PBEsol predicts that YTiO (P4/nmm) has a near-Fermi-level density of states (DOS, window half-width ≈ 0.2 eV) of 0.918 states/eV per atom.